Computed values

We ran vdW-DF-cx on fluorine incorporated on the carbon sublattice in HfZrCS in P-6m2, No. 187 (substitution level 1/8) (remark: doubtful: it includes the strain energy of another functional's geometry) and found that its energy of substitution is 0.4 eV.

We ran DD-PBE0 on MgVO3 in Cmcm and found that its calculated HOMO-LUMO energy gap ΔEHL is 5.077 eV and its largest on-site spin moment is 0.794 μB.

We ran DFT-HSE06 on germanium incorporated on the aluminum sublattice in Mg3Zn8Al in R3m, No. 160 (substitution level 1/4) (remark: doubtful) and found that its average DOS within approximately ±0.4 eV of the Fermi level is 0.219 states/eV per atom.

We ran DFT-r2SCAN on calcium incorporated on the lutetium sublattice in LuCuIn in P31m, No. 157 (substitution level 1/9) and found that its average DOS within approximately ±0.4 eV of the Fermi level is 0.390 states/eV per atom.

When the (100) surface of Fe5Ga in C2/m (3.4 Å film) is calculated with DFT-r2SCAN, the average nearest-neighbor distance ⟨dNN⟩ is 2.334 Å, the film thickness t from the outermost nuclear positions is 2.725 Å and the closest atom–atom distance is 2.247 Å.

We ran r²SCAN+D3(BJ) on a neutral oxygen vacancy defect in Sc6Cu2O in P21/c, No. 14 (36-atom simulation cell) and found that its calculated HOMO-LUMO energy gap ΔEHL is 0.000 eV.

When a sheet of SnTeS4 is calculated with HLE16, the electron affinity χ is 6.3 eV.

We ran DFT-HSE06 on chlorine incorporated on the oxygen sublattice (next to 1 Bi and 2 Ga) in GaBiO4 in Cmmm, No. 65 (substitution level 1/16) (remark: doubtful: it includes the strain energy of another functional's geometry) and found that its energy of substitution is 1.5 eV.

When a neutral Zn-on-Cd antisite (site 1 of 2) in MgCd2Zn3O6 in Pm (24-atom cell, from the pure elements) is calculated with DFT-HSE06 (remark: doubtful: it includes the strain energy of another functional's geometry), the ΔEf is -1.2 eV.

When a (101)-oriented LaSc5Rh4 surface in P4/mmm, No. 123 (film thickness 12.6 Å) is calculated with DFT-HSE06 (remark: doubtful: it includes the strain energy of another functional's geometry), the surface energy σ is 1.7 J m⁻².

We ran WC on the (10-10) surface of Sr2RhGa6 in P-3m1 (20.8 Å film) and found that its average DOS within approximately ±0.2 eV of the Fermi level is 0.413 states/eV per atom.

When Ag2GeSbS4 in Pmn21 is calculated with DFT-r2SCAN, the a-axis length is 9.751 Å, the b-axis length is 6.201 Å, the length of lattice vector c is 5.973 Å, the volumetric mass density is 4.951 g/cc, the average nearest-neighbor distance ⟨dNN⟩ is 2.431 Å and the closest atom–atom distance is 2.354 Å.